First-principles data

GGA-PBEsol run on Zr3Ag3Cu2 (space group P-62m, #189) finished: mass per unit volume = 8.509 g cm⁻³, mean nearest-neighbour distance = 2.709 angstrom, lattice constant a = 7.035 angstrom, lattice constant c = 3.298 angstrom, mean distance d_avg of the 10 nearest atoms from the Ag site = 2.925 angstrom
r²SCAN run on AuGeSb (space group P213, #198) finished: lattice constant a = 6.439 angstrom, mass per unit volume = 9.736 g cm⁻³, mean nearest-neighbour distance = 2.633 angstrom
PET-OMAD-S (machine-learned potential) run on LaY (space group P4/mmm, #123) finished: Voigt–Reuss–Hill shear modulus = 10.81 GPa, E_VRH = 28.98 GPa, max. Γ phonon freq. (computed cell) = 121.8 cm⁻¹, isotropic Poisson ratio (VRH) = 0.341, isotropic aggregate V_P = 2.776 km s⁻¹, transverse acoustic velocity v_T in polycrystalline form = 1.364 km s⁻¹
MACE-MPA-0 (machine-learned potential) run on HfPdCuSi2 (space group I-4m2, #119) finished: stiffness matrix element C44 = 73.10 GPa, isotropic Poisson ratio (VRH) = 0.332, isotropic aggregate V_P = 5.238 km s⁻¹, transverse acoustic velocity v_T in polycrystalline form = 2.629 km s⁻¹, Debye characteristic temperature from elastic data = 357.4 K
BEEF-vdW run on Cs2TeN2 (space group R-3m) finished: Debye characteristic temperature from elastic data = 126.6 K
GGA-PBEsol run on La2Rh3Au (space group R-3m, #166), in the unit cell of La2Rh3Ni finished: electrical resistivity at 300 K = 34.1 μΩ·cm
HSE06 run on RbKTl2Br2Cl2 (space group P2/m, #10) finished: volume per atom = 37.1 Å3/atom
GGA-PBEsol run on HfAuCuAl (space group F-43m, #216) finished: stiffness matrix element C44 = 49.67 GPa, direction-averaged Drude plasma frequency = 5.443 eV, ⟨ρλ⟩ (orientational average) = 13.04 10⁻¹⁶ Ω m², isotropic Poisson ratio (VRH) = 0.405, isotropic aggregate V_P = 4.027 km s⁻¹, transverse acoustic velocity v_T in polycrystalline form = 1.607 km s⁻¹